Simulation summary

According to transition-state theory on rev-vdW-DF2//r2SCAN+rVV10, MoOCl4 adsorbed on bare Co(0001) surface (0.84 nm² supercell) (remark: this method missed its lab check on desorption; the adsorbed molecule has a nearly broken bond) has a Arrhenius activation energy of molecular desorption (250 °C) of 3.36 eV, a log10 of the rate constant of molecular desorption in s⁻¹ (150 °C) of -23.0, a log10 of the rate constant of molecular desorption in s⁻¹ (250 °C) of -15.3, a log10 of the rate constant of molecular desorption in s⁻¹ (350 °C) of -10.1 and a log10 of the rate constant of molecular desorption in s⁻¹ (450 °C) of -6.4.

At the r2SCAN+rVV10 level, Mo(C6H6)2 adsorbed on amorphous Ta2O5 with 4.7×10¹⁴ OH/cm² (1.27 nm² supercell) (remark: one patch of a glass that a learned potential made; the slab has a lower form) shows a shortest distance from the molecule's Mo to the surface's H of 2.99 Å and a net Bader charge of the adsorbed molecule of 0.11 e.

At the PBEsol ΔSCF on r2SCAN+rVV10 geometries level, an O atom (bonded to C, and to Cu of the surface) of intact adsorbed MeCHO on bare Cu(111) (coverage 1.14 per nm²) (remark: not checked against measurements) shows a core-level O 1s binding-energy shift (relative to O bonded to C in gaseous MeCHO, after adding the adsorbate-free surface's work function) of -1.85 eV.

At the ωB97X-D3(BJ) level, gaseous CuCp(py)⁻ (doublet, anion of: (cyclopentadienyl)(pyridine)copper) shows a Hirshfeld charge on the Cu atom of 0.37 e, a Hirshfeld charge on the cyclopentadienyl ligand of -0.69 e, a Hirshfeld charge on the pyridine ligand of -0.68 e, a Hirshfeld spin population on the Cu atom of 0.02, a Hirshfeld spin population on the cyclopentadienyl ligand of 0.00 and a Hirshfeld spin population on the pyridine ligand of 0.98.

According to r2SCAN-D4//ωB97X-D3(BJ), dissociative electron capture by gaseous MoCl5(SH) to give MoCl4(SH)⁻ and atomic chlorine (remark: not checked against measurements) has a thermochemical threshold energy at 0 K of -2.31 eV.

According to r2SCAN, a tungsten dopant on a hafnium site in ferroelectric orthorhombic HfO2 has a distance from the W atom to its nearest neighbour, O (charge -3) of 2.04 Å, a displacement of the W atom from the lattice site (charge -3) of 0.73 Å, a distance from the W atom to its nearest neighbour, O (charge -4) of 2.02 Å and a displacement of the W atom from the lattice site (charge -4) of 0.74 Å.

According to r2SCAN+rVV10 with HSE06 band edges, an arsenic dopant on a germanium site in cristobalite-like GeSe2 in I-42d, No. 122 (remark: a charge may not be stable; such peaks were too low in GaN; this method missed its lab check on levels) has an emission peak if radiative (electron capture at charge 0) of 0.78 eV.

At the HSE06-D3(BJ)//r2SCAN+rVV10 level, the reaction O-H* + O-Si(SiCl3)Cl2* → (O)2Si(SiCl3)Cl* + HCl (later ligand exchange; following O-H* + Si2Cl6 → O-Si(SiCl3)Cl2* + HCl; the grafted Si is bonded to one O of the surface; SiCl3 = trichlorosilyl) on a-SiO2 surface, OH coverage 4.1 nm⁻² (1.45 nm² surface cell) (remark: not checked against measurements; may be largely strain; one patch of a glass that a learned potential made) shows a reaction energy (to the separated products) of 1.13 eV, a reaction energy (to the adsorbed products, before desorption) of 0.83 eV and a desorption energy of the gaseous product of 0.31 eV.

At the r2SCAN+rVV10//rev-vdW-DF2 level, adsorbed AlBr2Cl on Al-terminated Al3Ta(110) (remark: the same calculation in rev-vdW-DF2 missed its lab check on binding energies) shows a harmonic free energy of adsorption at 10 Pa (200 °C) of -1.17 eV, a harmonic free energy of adsorption at 10 Pa (300 °C) of -0.91 eV and a harmonic free energy of adsorption at 10 Pa (400 °C) of -0.64 eV.

At the LAK on r2SCAN geometries level, an In atom (bonded to 6 O; 3.82 Å from the defect) at an O vacancy holding one H (charge +1; as H on metal; the missing O was bonded to 3 In and 1 Zn; nearest metals In at 1.9 Å, In at 2.5 Å, In at 2.5 Å, Zn at 2.6 Å and In at 3.3 Å) in amorphous In-Ga-Zn oxide (In:Ga:Zn = 5:1:3) (remark: such values missed their lab check, which had only other elements; a learned potential made the glass; includes a lasting rearrangement of the glass) shows a quadrupole coupling C_Q of ¹¹⁵In of 105 MHz.

At the r2SCAN level, Al2O3 in R-3c (corundum-type structure, in biaxial tension in (0001), equal strains in the plane, free along its normal) shows a lowest phonon frequency (over a small supercell's wavevectors without the translations, negative if imaginary, at 10% biaxial strain) of 4.78 THz and a lowest phonon frequency (over a small supercell's wavevectors without the translations, negative if imaginary, at 14% biaxial strain) of 3.02 THz.

According to r2SCAN, a Zn atom (neighbours O at 1.95, 1.96 and 2.06 Å; H at 1.69 Å; nearest metal Zn at 2.74 Å; 1.69 Å from the defect) at an O vacancy holding one H (charge +1; as H on metal; the missing O was bonded to 2 In and 2 Zn; nearest metals Zn at 2.2 Å, In at 2.2 Å, Zn at 2.6 Å, Zn at 2.6 Å and In at 2.7 Å) in amorphous phase of In-Ga-Zn-O with 5:1:6 cation stoichiometry (remark: not checked against measurements; a learned potential made the glass; without the cell's charged background, about 0.2 eV higher per unit of positive charge; with the core hole its sign may differ) has an initial-state Zn 1s binding-energy shift (relative to its element's mean in the defect-free film) of 0.63 eV and an initial-state Zn 1s binding-energy shift (relative to the same atom without the defect) of 0.47 eV.

According to rev-vdW-DF2, CHNH* → HCN* + H* on the Al-terminated RuAl(100) surface (remark: this method missed its lab check; a much lower path may exist) has an activation barrier from the adsorbed reactant of 1.76 eV.

According to optB88-vdW//r2SCAN+rVV10, the reaction Hf(NMe2)4 → C8H23HfN4* + H* (by C-H scission; Hf(NMe2)4 = tetrakis(dimethylamido)hafnium) at a full inhibitor layer of C6H6 (bound by C6H6 → C6H6*; 2.5 per nm²), less one molecule per cell, on bare Ru(0001) (1.57 nm² cell) (remark: not checked against measurements; no path to this product was searched; the inhibitors move aside, over an unknown barrier) has a reaction energy (from the separated reactants to the adsorbed products) of -1.36 eV.

According to r2SCAN+rVV10 on rescaled r2SCAN geometries, F trapped at a vacancy of Si in TiSi2 in Cmcm (the lowest of the inequivalent Si sites, F next to 3 Ti and 3 Si, including the vacancy's formation, F taken from F2 gas, removed Si referred to the pure element) (remark: not checked against measurements) has a solution energy (without zero-point energy) of -1.33 eV and a solution energy (with zero-point energy from r2SCAN) of -1.30 eV.

According to RPBE//rev-vdW-DF2, CHCHCHC adsorbed on Si-terminated CoSi2(111) (remark: the same calculation in rev-vdW-DF2 missed its lab check) has a formation energy (against CH4(g) and H2(g)) of 6.24 eV.

According to r2SCAN, an O atom (bonded to 2 In and 1 Zn; 2.80 Å from the defect) at interstitial H (charge -1; as a hydroxyl; nearest metals In at 2.4 Å, In at 2.5 Å, Ga at 2.6 Å, Zn at 2.7 Å and Zn at 2.8 Å) in amorphous phase of In-Ga-Zn-O with 3:1:2 cation stoichiometry (remark: not checked against measurements; a learned potential made the glass; metals trap two of the electrons, and in HSE06 such forms are almost never as stable as charge +1; without the cell's charged background, about 0.2 eV higher per unit of positive charge; with the core hole its sign may differ) has an initial-state O 1s binding-energy shift (relative to its element's mean in the defect-free film) of -0.50 eV and an initial-state O 1s binding-energy shift (relative to the same atom without the defect) of -0.54 eV.

At the HSE06 level, polar orthorhombic (Pca21) Hf0.5Zr0.5O2 with Al on 6.25% of the cation sites, Sc on 6.25% of the cation sites and compensating vacancies on 3.12% of the O sites (stress-free, one quasi-random Hf14Zr14Al2Sc2O62 cell, single domain, axis 1 the long one and 3 along the polarization as counted from fluorite) (remark: not checked against measurements; a more distorted form of the stress-free polar phase is lower) shows an elastic constant C44 of 64 GPa, an elastic constant C55 of 36 GPa and an elastic constant C66 of 91 GPa.

At the detailed balance with unit sticking on optB88-vdW//rev-vdW-DF2 level, CH2NH adsorbed on Ni(111) (remark: the same calculation in rev-vdW-DF2 missed its lab check on binding energies) shows a log10 of the desorption rate constant in s⁻¹ (200 °C) of 4.8, a log10 of the desorption rate constant in s⁻¹ (300 °C) of 7.0 and a log10 of the desorption rate constant in s⁻¹ (400 °C) of 8.5.

At the PBE0-D3(BJ) level, the gas-phase reaction [PbEt2]2 → 2 PbEt2 (remark: not checked against measurements) shows a dissociation enthalpy at 298 K of 41.4 kJ/mol and a reaction entropy at 298 K and 1 bar of 185 J/(mol K).

According to ωB97M-V//ωB97X-D3(BJ), gaseous GeMe2(OSiMe3) (name: dimethyl(trimethylsiloxo)germanium) (remark: not checked against measurements) has an adiabatic electron affinity of 1.74 eV.

According to r2SCAN+rVV10, charge-compensated Fe-doped tetragonal HfO2 (P42/nmc) with Fe on 12.5% of cation sites and vacancies on 3.12% of O sites (relaxed lattice parameters and positions (zero stress), one Hf28Fe4O62 SQS, no configurational averaging) (remark: not checked against measurements; the tetragonal cell is distorted, and is tetragonal only on average) has a shortest edge of the pseudocubic cell of 5.037 Å, a middle edge of the pseudocubic cell of 5.074 Å and a longest edge of the pseudocubic cell of 5.109 Å.

According to LDA on r2SCAN+rVV10 geometries, an unsupported 8-cation-layer Hf0.5Zr0.5O2 (101) slab cleaved from the tetragonal P42/nmc phase (planes indexed in a 3.6 × 3.6 × 5.2 Å lattice, alternating hafnium and zirconium planes, 2 F replacing oxygen at each of 4 site(s) per 45 Å² per face) (remark: not checked against measurements) has an energy of the crystal that it was cut from relative to the bulk monoclinic (P21/c) phase of 84.7 meV per cation.

At the transition-state theory on r2SCAN+rVV10 level, the reaction aniline → NHPh* + H* (by N-H scission, opening one of the surface's Si-N bonds) on a-Si3N4 (F: 4.3 nm⁻², NH: 4.3 nm⁻²) (1.16 nm² surface unit cell, gas-phase pressure of 10 Pa) (remark: this method missed its lab check on sticking probabilities; its edge-sharing tetrahedra may be unusually reactive; one patch of a glass that a learned potential made; the slab has a lower form) shows a Arrhenius activation energy of the reaction from the adsorbed state (250 °C) of 1.11 eV, a log10 of the prefactor of the reaction from the adsorbed state in s⁻¹ (250 °C) of 12.8, a log10 of the rate constant of the reaction from the adsorbed state in s⁻¹ (250 °C) of 2.2, a log10 of the reverse rate constant in s⁻¹ (250 °C) of -1.6 and a log10 of the forward rate per site in s⁻¹, ignoring the reverse reaction (250 °C) of -4.3.

According to optB88-vdW//rev-vdW-DF2, the surface reaction SiF2I* → SiFI* + F* on the Si-terminated IrSi(011) surface (axes b < a < c) (remark: the same calculation in rev-vdW-DF2 missed its lab check) has an activation barrier from the adsorbed reactant of 0.49 eV.

According to PBE0-D3(BJ) on r2SCAN+rVV10 geometries, the reaction Si-N + H2O → Si-OH + H-N of one molecule with one Si-N bond in silicon-rich hydrogenated amorphous silicon nitride (SiN:H) with 13% H (modelled as Si52N56H16) (at one 1.75 Å bond picked as typical, with the attacked Si bonded to 1 H and 3 N, and the leaving N to 3 Si at angles of 108° and 125° to the bond) (remark: not checked against measurements; the glass is a bond-switching model; other bonds change too) has an energy of the molecule beside the bond before it reacts (relative to the free gas and the empty glass) of -0.56 eV.

According to transition-state theory on optB88-vdW//r2SCAN+rVV10 (no better than guessing on published processes), the initial uptake of HfCl4 after the inhibitor trimethoxy(propyl)silane (100 Pa; a layer with a one-molecule gap in each cell wherever it stays) on clean ruthenium (0001) versus OH-terminated amorphous HfO2 (6.7 OH/nm²) (precursor partial pressure 10 Pa) (remark: r2SCAN+rVV10 missed its lab check on sticking probabilities; first steps on ideal surfaces, not a film's selectivity; one patch of a glass that a learned potential made; this approach missed its lab check on selectivity; uptake on Ru(0001) may be too high) has a log10 of the uptake rate on Ru(0001) over that on HfO2 (150 °C) of 0.0.

At the r2SCAN level, Ti on Si's site at the coherent twin boundary on (111) in SiC in F-43m (a rotation twin, charge 0) shows a Bader charge of Ti (on the site nearest the fault plane) of 1.82 e, a distance from Ti to its nearest atom (on the site nearest the fault plane) of 1.995 Å, a Bader charge of Ti (far from the fault) of 1.82 e, a distance from Ti to its nearest atom (far from the fault) of 2.001 Å and a relaxation volume (far from the fault) of 5.4 Å³.

According to r2SCAN, Ti2Pd3 in Cmcm, No. 63 (crystal structure from r²SCAN, lattice constants ordered c < b < a) has a ballistic conductance per area (across the (001) plane) of 0.486 ×10¹⁵ S/m², a ballistic conductance per area (across the (100) plane) of 0.379 ×10¹⁵ S/m², a ballistic conductance per area (across the (010) plane) of 0.461 ×10¹⁵ S/m², a ballistic conductance per area (across the (110) plane) of 0.456 ×10¹⁵ S/m², a ballistic conductance per area (across the (101) plane) of 0.482 ×10¹⁵ S/m² and a ballistic conductance per area (across the (011) plane) of 0.483 ×10¹⁵ S/m².

According to HSE06 on r2SCAN geometries, an In atom (bonded to 5 O at 2.04 to 2.32 Å) in In-Zn-O in the amorphous phase (In:Zn at. ratio 5:1) (quenched, defect-free, sample ID 2) (remark: such values missed their lab check, which had only other elements; a learned potential made the glass) has a quadrupole coupling C_Q of ¹¹⁵In of 171 MHz.

According to HSE06 on r2SCAN geometries, InGaZnO4:Nb (R3m, 11.1% substitution on the In site, [Nb] = 1.4×10²¹ cm⁻³) (Ga and Zn on separate crystal planes, periodically arranged neutral dopants, cell fixed to the undoped r2SCAN one, site point group m, spin-orbit interaction omitted) (remark: this method missed its lab check; another form is close in energy, and other methods may prefer it) has a computed change in the band gap on doping (between the host-like band edges) of -0.057 eV.

At the r2SCAN with semicore states level, a Zn atom (bonded to 4 O at 1.87 to 2.19 Å) (the lower in coupling of 2 such) in amorphous InGaZnO4 (quenched, defect-free, sample ID 2) (remark: such values missed their lab check; a learned potential made the glass) shows a quadrupole coupling C_Q of ⁶⁷Zn of -32.6 MHz.